r2SCAN meta-GGA predicts that YNbPt2Sn2 in Pmn21 has a position of the strongest infrared absorption band of 167 1/cm, an intensity of the strongest IR band of 147 km/mol, an IR intensity summed over all modes of 914 km/mol and a highest polar LO phonon frequency of 235 1/cm.
r²SCAN+rVV10 and r²SCAN gives Ag2CdGeTe2Se2 in C2 (remark: signs depend on the cell's orientation) a piezo constant e34 of -0.02 C/m² and a piezo constant e36 of -0.08 C/m².